{"formula": "orthorhombic MgSiN2", "sg": "Pna21", "case": "(010) surface, 16.2 Å film", "xc": "GGA-PBE", "conduction band minimum below the vacuum level [eV]": 2.48}